Computed values

r²SCAN on r²SCAN+rVV10 geometries predicts that a Sn atom (bonded to 2 Cl, and to O of the surface) of intact adsorbed SnCl2 on α-cristobalite SiO<sub>2</sub>(101) surface with 4.9 single silanol groups per nm² (surface concentration Γ = 0.61 nm⁻²) has a Bader atomic charge q(Sn) in the electronic ground state of 1.27 e, a Q<sub>Bader</sub> of Sn (final state, incl. core-hole charge) of 1.74 e and a gain in QTAIM electron population of the adsorbate due to the core hole (exaggerates the charge transfer) of 0.15.